Calculated properties

## Au2PTe3I2 in Pm, no. 6
optB88-vdW results
remark: doubtful: the cell and its end members may not have kept one structure
mixing energy relative to AuTe2I and AuP2I in the Pmma structure: 7.630 meV/atom